Calculated properties

Crystal & Symmetry & System & Method & Index of refraction of the film at 285 nm & Thin-film extinction coefficient (k) at λ = 285 nm \\
\hline
double perovskite Ba2MnWO6 & - & gap: HSE06, wavelength: 285, period: 100, width: 30, height: 150 & r2SCAN+U with the gap of HSE06, with independent particles & 2.55 & 0.01 \\
Sr3InIrO6 & R-3c & gap: HSE06, wavelength: 285, period: 100, width: 30, height: 150 & r2SCAN with the gap of HSE06, with independent particles & 2.46 & 0.44 \\